{"compound": "Ba2PoTe4", "space_group": "C2/m", "method": "r2SCAN+rVV10", "ΔH_f [eV per atom]": -1.11}
{"compound": "CrH3", "space_group": "R-3c", "method": "DFT (r2SCAN)", "theoretical density [g cm⁻³]": 2.87, "E_hull (compound itself excluded from the hull) [meV/atom]": 97, "crystal binding energy relative to isolated atoms [eV per atom]": 2.53}
{"compound": "BeP2O6", "space_group": "I212121", "method": "DFT (PBE)", "theoretical density [g cm⁻³]": 1.80, "crystal binding energy relative to isolated atoms [eV per atom]": 5.48}
{"compound": "Mn2RhSb3", "space_group": "P6322", "method": "DFT (r2SCAN)", "largest local moment [Bohr magnetons]": 3.77, "J_s [T]": 0.00, "unsigned degree of spin polarisation at E_F [%]": 0.0, "magnetic energy difference ΔE = E_other − E_FM (lowest-energy other order) [meV per magnetic atom]": -7.1}
{"compound": "KMgAlF6", "space_group": "P4/nmm", "method": "hybrid DFT (HSE06)", "calculated E_g [eV]": 8.41}
{"compound": "LiBaInAs2", "space_group": "I-4m2", "method": "r2SCAN+rVV10", "ΔH_f [eV per atom]": -0.98}
{"compound": "Cs2NaFeBr6", "space_group": "Fm-3m", "method": "r2SCAN+rVV10", "theoretical density [g cm⁻³]": 4.31, "E_hull (compound itself excluded from the hull) [meV/atom]": 12, "crystal binding energy relative to isolated atoms [eV per atom]": 3.16}
{"compound": "SbAsF8", "space_group": "P21/m", "method": "r2SCAN+D4", "ΔH_f [eV per atom]": -2.38}
{"compound": "CsK2Lu3O6", "space_group": "P63/mmc", "method": "hybrid DFT (HSE06)", "calculated lowest direct bandgap [eV]": 4.70, "theoretical density [g cm⁻³]": 7.13, "E_hull (compound itself excluded from the hull) [meV/atom]": 7}
{"compound": "Li2Ca", "space_group": "I4/mmm", "method": "DFT (r2SCAN)", "net magnetization [Bohr magnetons per atom]": 0.00}
{"compound": "Rb4CdV5O15Cl", "space_group": "P4", "method": "DD-r2SCANH with spin-orbit coupling", "smallest vertical gap relative to the band gap E_g, both from DD-r2SCANH [eV]": 0.04}
{"compound": "PtZrSe2S2", "space_group": "R-3m", "method": "r2SCAN+rVV10", "net magnetization [Bohr magnetons per atom]": 0.00}
{"compound": "Nb2Ir2InSb", "space_group": "I-42d", "method": "DFT (PBE)", "calculated E_g [eV]": 0.30}
{"compound": "Cs2NaAu", "space_group": "R-3m", "method": "DFT (PBE)", "net magnetization [Bohr magnetons per atom]": 0.00}
{"compound": "SrBr2", "space_group": "P21/c", "method": "DFT (r2SCAN)", "theoretical density [g cm⁻³]": 3.98, "E_hull (compound itself excluded from the hull) [meV/atom]": -828, "crystal binding energy relative to isolated atoms [eV per atom]": 3.90, "experiment": "SrBr2 (P4/n): density = 4.2 g/cm³ (297 K), cohesive energy = 263.6 kcal/mol"}
{"compound": "AlSbTe", "space_group": "P31m", "method": "r2SCANh", "ΔH_f [eV per atom]": -0.35}